Simulation summary

- LuZn3N3 (P63/mmc): HSE06 calculated band gap Eg 1.70 eV
- Sr₃In₂(PO₄)₄ (P2₁/c, monoclinic): r2SCAN calculated band gap Eg 4.75 eV
- ScNi₂RuC (P4/mmm, tetragonal): r2SCAN calculated band gap Eg 0.00 eV
- Cs₂AgCl₅ (I4mm, tetragonal): HSE06 calculated band gap Eg 1.04 eV
- MnSnSb (Fddd, orthorhombic): HSE06 calculated band gap Eg 0.00 eV
- SrCuSbSe₃ (P2₁/m, monoclinic): HSE06 calculated band gap Eg 1.39 eV
- NaSrAuSe₂ (P2/c, monoclinic): r2SCAN+rVV10 calculated band gap Eg 2.45 eV
- K₅US₅ (C2/m, monoclinic): r2SCAN+rVV10 calculated band gap Eg 1.33 eV
- Sc3SbSe2 (C2/c): HSE06 calculated band gap Eg 0.00 eV
- Li2HgZnF6 (R3): HSE06 calculated band gap Eg 4.61 eV
- RbAgNpTe₃ (Cmcm, orthorhombic): HSE06 calculated band gap Eg 1.29 eV
- LiAcPd₂Ge₂ (P3̄m1, trigonal): HSE06 calculated band gap Eg 0.00 eV
- CeCrN2H (P4/mmm): r2SCAN calculated band gap Eg 0.18 eV
- Na₃Bi₂VSe₆ (C2/m, monoclinic): r2SCAN+rVV10 calculated band gap Eg 0.27 eV
- BiSnS₂Cl (C2/m, monoclinic): HSE06 calculated band gap Eg 1.14 eV
- C₁₁H₁₀Br₂O₃ (P2₁, monoclinic): HSE06 calculated band gap Eg 3.25 eV
- AgCu2Cl6 (P-1): r2SCAN+rVV10 calculated band gap Eg 0.24 eV
- CsFe2PdCl8 (C2/m): HSE06 calculated band gap Eg 1.63 eV
- Rb3Ce2TmS6 (C2/m): HSE06 (remark: 4f levels left out) calculated band gap Eg 3.04 eV
- RbRhF₄ (I4/mcm, tetragonal): r2SCAN calculated band gap Eg 1.04 eV
- Ca₂AuGe (P2₁/m, monoclinic): r2SCAN calculated band gap Eg 0.00 eV
- Ca2Au3In4Si2 (Cmmm): r2SCAN calculated band gap Eg 0.00 eV
- LiTi3Cl8 (Cm): HSE06 calculated band gap Eg 0.78 eV
- K₂PbHfTe₄ (P2/m, monoclinic): HSE06 calculated band gap Eg 0.86 eV
- RhBiP (P2₁/c, monoclinic): HSE06 calculated band gap Eg 0.06 eV
- C₉H₁₁CdClN₆O (P1̄, triclinic): HSE06 calculated band gap Eg 4.50 eV
- C28H34 (P-1): r2SCAN+rVV10 calculated band gap Eg 3.23 eV
- K₂BeCl₄ (P2₁/m, monoclinic): HSE06 calculated band gap Eg 6.98 eV
- CaCr2HfO6 (R3): HSE06 calculated band gap Eg 4.59 eV
- KSn₂ (P6₃/mmc, hexagonal): r2SCAN calculated band gap Eg 0.00 eV
- Zn8TeSe7 (F-43m): GW (G0W0@r2SCAN) calculated band gap Eg 2.40 eV
- CaCe(BO₃)₂ (R3̄, rhombohedral): HSE06 calculated band gap Eg 3.64 eV